According to r2SCAN, hydrogen interstitial (H_i) in a-InGaZnO₄ quenched at a rate of 3 K/ps (charge -1 (hydroxyl), O–Zn bond lengths 1.93 and 2.04 Å, O–In 2.23 Å, H to next O 1.6 Å) (remark: a learned potential made the glass; this method's wavenumbers just missed their lab check) has a harmonic O-H stretching frequency of 2986 1/cm, an O–H bond distance of 0.999 Å and a net Bader charge of H of 0.63 e.